First-principles data

DFT-r2SCAN gives molybdenum substituting for titanium in rutile titanium(IV) oxide in No. 136 (charge state +2) (remark: such values missed their lab check, which had only other elements) an initial-state Ti 2p binding-energy shift from the perfect crystal (mean over 2 atoms 3.0 Å from the defect's centre) of 0.04 eV and an initial-state Ti 2p binding-energy shift from the perfect crystal (one atom 3.6 Å from the defect's centre) of -0.11 eV.
DFT-r2SCAN gives interstitial B in alpha-quartz SiO2 in P3221 (net spin 1 μB at charge +2 and 0 μB at charge +1, in a metastable form at charge +2) (remark: one charge is never the lowest (negative U); such values missed their lab check) an effective phonon energy (charge +2, along the +2/+1 configuration coordinate) of 29 meV, a relaxation energy (charge +1, from the geometry of charge +2) of 2.33 eV, a Huang Rhys factor (charge +1, from the geometry of charge +2) of 53, an effective phonon energy (charge +1, along the +2/+1 configuration coordinate) of 40 meV and an emission width at 0 K (electron capture at charge +2) of 0.77 eV.
ωB97M-V//ωB97X-D3(BJ) gives the gas-phase dissociation ScCp2H → ScCp2 + H (remark: not checked against measurements) a bond dissociation energy at 0 K of 2.85 eV.
PBEsol on HSE06 geometries predicts that chromium substituting for aluminum in wurtzite aluminium nitride in No. 186 (charge 0, spin 3/2, about Cs symmetry, nucleus: N with 3 Al at 1.89 Å and 1 Cr at 1.97 Å, 1.97 Å from the atom with the most spin) has an isotropic ¹⁴N hyperfine coupling a of -2.80 MHz, an axial ¹⁴N hyperfine coupling b (A∥ = a + 2b) of -0.81 MHz, a quadrupole coupling eQVzz/h of ¹⁴N of 0.81 MHz and a net spin on the atom (in its Voronoi cell) of 0.028 electrons.
PBEsol ΔSCF on r²SCAN+rVV10 geometries gives a Cl atom (bonded to Ge of the surface) of the adsorbed product of the step SiCl3* → SiCl2* + Cl* (earlier: Si2Cl6 dissociates at its bond to SiCl3; SiCl3 = trichlorosilyl) on clean Ge(100)-p(2×2) surface with asymmetric dimers (areal coverage of 0.78 per square nanometer) (remark: its lab check passed, but had no case like this; the product may have lower forms) a core-level Cl 2p3/2 binding energy (from the vacuum level of the adsorbate-free surface, calibrated to one measured line) of 203.03 eV.
PBEsol on r²SCAN geometries predicts that rhenium substituting for vanadium in VN (vanadium(III) nitride) in No. 187 (chemical potentials bounded by the elemental phases or spontaneous vacancy formation, competing compounds not considered) (remark: not checked against measurements) has a solution energy (V-rich, Re from bulk Re) of 2.06 eV and a solution energy (N-rich, Re from bulk Re) of -0.69 eV.
DFT-r2SCAN predicts that the bound C–vacancy pair, with the vacancy on the N site, in MoN (molybdenum mononitride) in No. 62 (remark: not checked against measurements) has a log10 of the vacancies per host atom needed to trap half of the C (100 °C) of -60.0, a log10 of the vacancies per host atom needed to trap half of the C (400 °C) of -33.1 and a log10 of the vacancies per host atom needed to trap half of the C (800 °C) of -20.6.
r²SCAN on HSE06 geometries predicts that a boron–carbon defect pair (B_Si–C_Si) in beta-carborundum (3C polytype, charge 0, spin 1/2, about Cs symmetry, nucleus: B with 3 C at 1.64 Å, part of the defect, 2.61 Å from the atom with the most spin) (remark: in a test radical the isotropic part was over 25% off the all-electron value) has an isotropic ¹¹B hyperfine coupling a of 0.57 MHz and an axial ¹¹B hyperfine coupling b (A∥ = a + 2b) of 1.49 MHz.
r²SCAN-D4//ωB97X-D3(BJ) gives the gas-phase ligand exchange PtH(CH3)2Cp + AlH3 → PtH2(CH3)Cp + AlH2(CH3) (remark: not checked against measurements) a reaction enthalpy at 298 K of -66.6 kJ/mol.
DD-r²SCAN + one-dimensional multiphonon theory with HSE06 coupling gives a vacancy of O in rhombohedral LaAlO3 in R-3c (net spin 1 μB at charge +1 and 0 μB at charge 0) (remark: such values missed their lab check badly, and real capture can be far faster) a direct multiphonon capture cross-section at 300 K (electron capture at charge +1) of 4.1e-15 cm².
RPBE-D3//r²SCAN+rVV10 predicts that CO₂ adsorbed on F-terminated Si(100)-(2×1) with one F per dimer atom (coverage 0.85 per nm², reacted: 1 of its O on 1 Si, its C on 1 Si, inserted into a surface bond, and in the surface 1 Si-Si bond opened) (remark: not checked against measurements; other products may be lower) has a reactive adsorption energy from the gas (negative if exothermic) of -0.19 eV.
r²SCAN+rVV10 predicts that a shorted capacitor of wurtzite AlN (0001) between Pt(111) electrodes (8 cation planes thick, fcc Pt strained to fit the film, abrupt single-domain model, with 1 N added for each outermost cation at its top interface, polarized away from the top interface, planes counted from the interface that the polarization points away from) (remark: not checked against measurements; an electrode reconstructed) has a density of states at the Fermi level in cation plane 7 of 0.0039 per eV per cation and a density of states at the Fermi level in cation plane 8 of 0.0084 per eV per cation.
r²SCAN on r²SCAN+rVV10 geometries predicts that a surface Zn atom (bonded to 3 O, and to P of the adsorbate; 1.4 Å below the adsorbate-free surface's top heavy atom) beside intact adsorbed PH3 on hydroxylated wurtzite ZnO(0001), with 5.6 bridging OH per nm² (coverage 0.92 per nm²) (remark: the slab has an unscreened polarization field; a bond of the surface opens) has a Bader charge of Zn (ground state) of 1.19 e and a Bader charge of Zn (with the core hole, counting its charge) of 1.75 e.
HSE06 on r²SCAN geometries gives an O atom (bonded to 1 In, 1 Ga and 1 Zn; 3.54 Å from the defect) at interstitial H (charge -1; as H on metal; nearest metals Ga at 1.6 Å, Zn at 2.2 Å, Zn at 2.6 Å, Ga at 3.1 Å and Ga at 3.2 Å) in amorphous In-Ga-Zn-O (In:Ga:Zn = 1:2:1) (remark: such values missed their lab check; a learned potential made the glass; usually not the lowest form at this charge; includes a lasting rearrangement of the glass) a quadrupole coupling C_Q of ¹⁷O of 6.19 MHz.
PBEsol ΔSCF on r²SCAN+rVV10 geometries predicts that a C atom (in C6H19HfN3; bonded to 3 H and N; C-N 1.47 Å; one of 2 alike) of reacted Hf(NMe2)4 (split into C6H19HfN3 (with H from the slab, on Hf and O) and C2H7N (with H from the slab, with no bond to the surface)) on hydroxylated m-HfO₂(1̄11) surface with terminal OH, bridging OH and H₂O coverages of 2.3, 2.3 and 2.3 nm⁻² (areal coverage of 0.76 per square nanometer) (remark: not checked against measurements; other products may be lower) has a core-level C 1s binding-energy shift (relative to C bonded to 3 H and N in gaseous Hf(NMe2)4, a mean over 8 such atoms) of 0.30 eV.
RPBE gives Au migration by the vacancy mechanism in Ni in Fm-3m (path: the lowest for long-range travel, on Ni's site, paired with a vacancy of Ni) (remark: this method missed its lab check) a migration volume (positive if pressure raises the barrier) of 1.9 Å³, a slope of the migration barrier with tensile biaxial strain in the (111) plane (minimum over orientations) of -41 meV/%, a slope of the migration barrier with tensile biaxial strain in the (111) plane (maximum over orientations) of -20 meV/%, a slope of the migration barrier with tensile strain under uniaxial stress along [100] (minimum over orientations) of -81 meV/% and a slope of the migration barrier with tensile strain under uniaxial stress along [100] (maximum over orientations) of 37 meV/%.